{"compound": "ScGe2", "space_group": "Cmcm, orthorhombic", "method": "r2SCAN", "remark": "without LO-TO splitting", "maximum zone-center phonon frequency (no LO-TO splitting) [cm^-1]": 270}
{"compound": "Cs2AgAuCl6", "space_group": "I4/mmm, tetragonal", "method": "r2SCAN+rVV10", "phonon cut-off frequency ν_max [cm^-1]": 328, "highest LO phonon frequency at Γ [cm^-1]": 328, "phonon band center [cm^-1]": 124, "Debye temperature from the mean phonon frequency [K]": 238, "largest gap in the vibrational density of states (VDOS) [cm^-1]": 69, "energy of zero-point lattice vibrations [meV/atom]": 23.1}
{"compound": "Ba4In2Te2Se5", "space_group": "P4/mbm, tetragonal", "method": "r2SCAN+rVV10 and r2SCAN", "dominant Raman mode frequency [cm^-1]": 157, "percentage contribution of the strongest mode to the total integrated Raman intensity": 24, "Raman scattering efficiency of the most intense mode [×10⁻⁹ per cm per sr]": 1500, "total Raman efficiency S_tot [×10⁻⁹ per cm per sr]": 6300, "average high-frequency dielectric constant ε∞": 6.29}
{"compound": "Mg2Ta2O7", "space_group": "P-1", "method": "r2SCAN", "cV(298 K) [J/g·K]": 0.387}